With r²SCAN, we obtain for GaZnAu2La [I-4m2] a unit-cell edge length a of 4.358 Å and a c-axis lattice parameter of 11.07 Å. With GGA-PBEsol, we obtain for a neutral missing Y atom (v_Y) in InZnY2 [Fm-3m] (32-atom cell) a DOS within ~0.4 eV of EF of 0.722 states/eV per atom. With r²SCAN, we obtain for Sb substituting for Zr in ZrO2 [Pca21] (1 in 16) a theoretical largest energy gap near the Fermi level of 2.009 eV and a theoretical electronic gap between occupied and empty levels of 0.607 eV. In the lab, ZrO2 (phase not stated) shows a band gap of 5.8 eV (gate oxide). Calculations on a Pb dopant on a Se site (Pb_Se) (site 2 of 2) in SeO2 [Pmc2_1] (6.25% Pb) with DD-r2SCANH+SOC yield a theoretical electronic gap between occupied and empty levels of 2.815 eV. Calculations on Fe substituting for Ga (site 3 of 5) in Ga5AlAs3Sb3 [Pm] (1 in 10) with r2SCAN0 (remark: doubtful: a missing or small moment may come from starting with too little spin, or none) yield a net magnetic moment of the simulation cell (spin only) of 3 μ_B and a highest spin moment of any atom of 3.268 μ_B. Calculations on a neutral missing Au atom (v_Au) (11-fold site) in In2Ag2Au7 [C2/m] (33-atom cell, from the pure elements) with GGA-PBEsol yield a defect formation enthalpy ΔHf of 0.60 eV. With LDA, we obtain for the (100) surface of CoPtCu [I4mm] (6.7 Å film) an electron work function of 5.09 eV. Calculations on neutral In on the P site (In_P) (next to 4 In) in GaIn5P2As4 [P3m1] (36-atom cell, from the pure elements) with r²SCAN (remark: doubtful) yield a defect formation enthalpy ΔHf of 2.51 eV. Calculations on InAg4Au [P3m1] with PET-OMat-S (machine-learned potential) yield a single-crystal elastic constant C44 of 27.03 GPa, a Hill-averaged Poisson ratio of 0.369, a polycrystalline longitudinal elastic wave velocity vl of 3.174 km s⁻¹, a transverse sound velocity vt of the polycrystalline aggregate of 1.446 km s⁻¹ and a Debye temperature ΘD from the average sound velocity of 182.3 K. Calculations on a C dopant on a N site (C_N) in VNCl4 [P-1] (1 in 6) with r2SCAN+D3(BJ) (remark: doubtful: differences from other cells or methods may come from unequal k-meshes, smearings or other settings) yield a highest spin moment of any atom of 0.538 μ_B. Calculations on the (0 1 0) surface of ordered Mg0.25Cd0.75Te [Cm] (9.2 Å film) with PET-MAD-S 1.6 (machine-learned potential) yield a surface energy σ of 0.27 J/m². With GGA-PBEsol, we obtain for NbRbI2Cl4 [P-1] a K0 of 8 GPa. With GGA-PBEsol, we obtain for a Na dopant on a Cu site (Na_Cu) in Cu3N [Pm-3m] (1 in 24) a substitutional energy of -0.16 eV. Calculations on AlPdIrZr [F-43m] with r²SCAN yield a unit-cell edge length a of 6.377 Å, a crystal density of 10.68 g/cm³, a ⟨dNN⟩ of 2.761 Å and a minimum interatomic distance of 2.761 Å. With AM05, we obtain for Sc5SiSe3S [Cm] a theoretical energy band gap of 0.00 eV. Calculations on Cu3Pt2Ag4 [Fmm2] with BEEF-vdW (remark: doubtful: it includes the strain energy of another functional's geometry) yield an E_form of 0.04 eV atom⁻¹. Calculations on Al2PtRh [Cmmm] with SCAN+rVV10 yield a DOS within ~0.4 eV of EF of 0.289 states/eV per atom. Calculations on the (10-10) surface of Y6PdBi2 [P-62m] (7.2 Å film) with SOGGA yield an electron work function of 3.11 eV. With r2SCAN+D3(BJ), we obtain for HfSTe [P2/m] an E_form of -1.42 eV atom⁻¹. With r2SCAN0, we obtain for CdZnAs2O7 [P1] (remark: doubtful: it includes the strain energy of another functional's geometry) an alloy formation enthalpy from the P-1 parent compounds Zn2As2O7 and Cd2As2O7 of -1.286 meV per atom. With LDA, we obtain for the (010) surface of Ga4AlP3Sb2 [Cm] (6.1 Å film) (remark: doubtful: it includes the strain energy of another functional's geometry) a surface energy σ of 0.83 J/m². With HSE, we obtain for the (0 1 0) surface of Rh5V [Cmmm] (5.6 Å film) (remark: doubtful) an electron work function of 4.69 eV. Calculations on the (010) surface of CuHgSI [Pna21] (8.3 Å film) with r2SCAN+SOC (remark: doubtful: it includes the strain energy of another functional's geometry) yield a surface energy σ of 0.26 J/m². Calculations on the (1 1 0) surface of PtCaP [P2_13] (8.7 Å film) with r²SCAN yield a DOS within ~0.2 eV of EF of 0.312 states/eV per atom. Calculations on TiWHf2O8 [Immm] with r²SCAN (remark: doubtful) yield a net magnetic moment μ of 0.17 μ_B/atom. With GGA-PBEsol, we obtain for PtNiSb4 [P2/m] a DOS within ~0.2 eV of EF of 0.360 states/eV per atom, a G_Hill of 46.91 GPa, a Hill-averaged Young's modulus of 122.7 GPa, a Hill-averaged Poisson ratio of 0.308, a polycrystalline longitudinal elastic wave velocity vl of 4.267 km s⁻¹ and a transverse sound velocity vt of the polycrystalline aggregate of 2.247 km s⁻¹. Calculations on HgCu2GeS4 [Fmm2] with PBEsol+D3(BJ) yield a theoretical energy band gap of 0.00 eV. In the lab, HgCu2GeS4 (high-temperature orthorhombic, Pmn21) shows a band gap of 1.6 eV. Calculations on ordered In0.5GaAl0.5Se3 [C2/c] with r²SCAN yield a minimum interatomic distance of 2.380 Å. With mBEEF, we obtain for a thin (10-11)-oriented layer of SnFe3Ge (about 8 Å thick (on the ordered crystal's own axes), with Os for the outermost Fe) a net magnetic moment μ of 1.15 μ_B/atom. Calculations on an ultrathin sheet of Au2SnF8 [P-1] (1 layer) with r2SCAN+D3(BJ) yield a valence band maximum below the vacuum level of 9.27 eV. Calculations on RhZrAs [F-43m] with r²SCAN yield a volume per atom of 18.7 Å3/atom. With MACE-MPA-0 (machine-learned potential), we obtain for ZnCr2C [R-3m] a volume per atom of 11.2 Å3/atom.